WSi2C3(100) slab (Imm2), 6.1 Å thick layer
functional: r2SCAN
calculated band gap: 0.00 eV

ZnTiO3(010) slab (Cmc21), 13.7 Å thick layer
functional: WC
calculated band gap: 2.41 eV
experimental value: bulk ZnTiO3 (R-3): band gap = 3.06 eV

Hf2MoPtSi2(110) slab (Pmc21), 10.1 Å thick layer
functional: HSE06
calculated band gap: 0.00 eV

LaScP2(11-20) slab (R-3m), 11.9 Å thick layer
functional: HSE06
calculated band gap: 0.00 eV

RuB(10-10) slab (P63/mmc), 4.9 Å thick layer
functional: HSE12s
calculated band gap: 0.00 eV

MgCuAs(11-20) slab (P3m1), 4.1 Å thick layer
functional: PBEsol
calculated band gap: 0.64 eV

LiLuF4 (I41/a)
functional: HISS+SOC
calculated band gap: 11.09 eV
experimental value: band gap = 10.4 eV (scheelite, single crystal)

LaAu2, (110) film, about 8 Å thick, with Ag for the outermost Au
functional: PBEsol
calculated band gap: 0.00 eV

SrHgSn(11-20) slab (P63mc), 4.9 Å thick layer
functional: HSE06
calculated band gap: 0.36 eV

Rb8Na4Bi3As (Imm2)
functional: HLE17
calculated band gap: 0.58 eV

La5Ag4Al (P4/mmm)
functional: HSE06
calculated band gap: 0.00 eV

MnPtSe4 (P2/m)
functional: HSE06
calculated band gap: 0.00 eV

MgLa2(110) slab (P4/mmm), 5.3 Å thick layer
functional: HSE06
calculated band gap: 0.00 eV

L12 VNi3
functional: HSE06
calculated band gap: 0.00 eV

ordered PbHgSe0.5S1.5 (P3m1)
functional: HSE06
calculated band gap: 1.27 eV

CrNi2(001) slab (I4/mmm), 5.3 Å thick layer
functional: HISS
calculated band gap: 0.00 eV

WIr2Al8(001) slab (Immm), 5.5 Å thick layer
functional: HSE06
calculated band gap: 0.00 eV

Y3SbO6 (R-3)
functional: HSE06
calculated band gap: 3.12 eV

NaCdAs (F-43m), (110) surface, 4.6 Å film
functional: LDA
calculated band gap: 0.75 eV

HfNbTi2C4 (P-1)
functional: HSE12+SOC
calculated band gap: 0.00 eV

RhSn2 (I4/mcm)
functional: LAK
calculated band gap: 0.00 eV
experimental value: band gap = 0 eV (C16, a metal, no gap)

RaGa2Br6 (R3), sheet, 2 layers
functional: rVV10
calculated band gap: 2.82 eV

ordered In0.6Ga0.4P0.4Sb0.6 (R3m)
functional: HSE06
calculated band gap: 0.00 eV

GaAlSe3 (Cc)
functional: evGW0@r2SCAN
calculated band gap: 3.05 eV

Mg4CdGeS4Te2 (Cm)
functional: PBEsol
remark: doubtful: the gap is so narrow that the bands may be crossed or inverted
calculated band gap: 0.11 eV

HfV2O6 (C2/m)
functional: HSE06
calculated band gap: 2.77 eV

In2Te(0001) slab (P-3m1), 5.5 Å thick layer
functional: r2SCAN+SOC
calculated band gap: 0.97 eV

Sr4RhAg2(110) slab (C2/m), 13.2 Å thick layer
functional: HSE12
calculated band gap: 0.00 eV

Rh3Zn2Al (Cmmm), (010) surface, 6.3 Å film
functional: EV93
calculated band gap: 0.00 eV

TiWN (I41md)
functional: r2SCAN
calculated band gap: 0.00 eV

Y3Ni2Zn(101) slab (P4/mmm), 6.5 Å thick layer
functional: PBEsol
calculated band gap: 0.00 eV

LaBi2Sn3O6Br3 (Cm)
functional: HSE06
calculated band gap: 2.51 eV